Simulation summary

We ran PBE on Ga2PC2 in I4/mmm and found that its calculated band gap is 0.00 eV.
We ran PBEsol on Ca4CBr4 in I4/mmm (with the lattice vectors of Ca4CCl4) and found that its calculated band gap is 0.47 eV.
When ordered W0.5Mo0.5Se0.5S0.5Te in P3m1 (+1.5% biaxial strain parallel to (0001)) is calculated with HSE06@PBE, the calculated band gap is 0.56 eV.
We ran LDA on ZnPbO2 in P4mm (with the lattice vectors of ZnSnO2) and found that its calculated band gap is 0.98 eV.
We ran HSE06@PBE on Li2PdP2O7 in Imma and found that its calculated band gap is 2.65 eV.
We ran PBEsol on ordered W0.75Mo0.25Se2 in Pmm2 (pressurized to 6 GPa) and found that its calculated band gap is 0.50 eV.
When Rb2SiF6 in Fm-3m (uniaxial [111] strain of +1%) is calculated with HSE06@PBE, the calculated band gap is 9.55 eV.
We ran PBE on ordered Mg0.5Cd0.5S in P3m1 and found that its calculated band gap is 2.03 eV.
When Sc2Ti2O7 in Fd-3m is calculated with r2SCAN, the calculated band gap is 2.81 eV.
When MnP-type CrP (ε_biax = +1.5% in the (001) plane, all other strains zero) is calculated with LDA (VWN), the calculated band gap is 0.00 eV.
When TiMo3Ge8 in Pm (uniaxial [100] strain of -3%) is calculated with MS2, the calculated band gap is 0.00 eV.
When ordered W0.5Mo0.5Se1.75Te0.25 in P3m1 (ε_biax = +3% in the (0001) plane, all other strains zero) is calculated with HSE06@PBE, the calculated band gap is 1.01 eV.
We ran PBE0@PBE on MgCaAl4O8 in F-43m and found that its calculated band gap is 7.00 eV.
We ran LAK on InScAl2Se6 in Cm and found that its calculated band gap is 1.61 eV.
When rutile TiO2 in P42/mnm is calculated with AM05, the calculated band gap is 1.84 eV. Experimentally, TiO2 (P42/mnm) has a band gap of 3.0 eV (rutile, bulk).
We ran HSE06@PBE on Rb2GeF6 in P-3m1 and found that its calculated band gap is 8.09 eV.
We ran HSE03 on KMoS2 in P-1 (uniaxial [100] strain of -1%) and found that its calculated band gap is 1.32 eV.
We ran HSE06@PBE on a 2D form of Hf3S4Se2 (ε_biax = -1.5% in plane) and found that its calculated band gap is 1.62 eV.
We ran r2SCAN+rVV10 on ZrVN2 in R-3m (pressurized to 8 GPa) and found that its calculated band gap is 0.00 eV.
We ran HSE06@PBE on InGaS2 in P-6m2 and found that its calculated band gap is 1.78 eV.
When ordered In0.5Ga0.5As0.5P0.5 in Pmm2 is calculated with LDA (VWN) (remark: doubtful: the gap is so narrow that the bands may be crossed or inverted), the calculated band gap is 0.12 eV.
We ran GW (G₀W₀@PBE) on Al3As2P in P3m1 and found that its calculated band gap is 2.04 eV.
We ran WC on CoPtNi2Si4 in Pm and found that its calculated band gap is 0.00 eV.
When Na9Ga4 in Cmcm (+3% biaxial strain parallel to (001)) is calculated with r2SCAN+D4, the calculated band gap is 0.00 eV.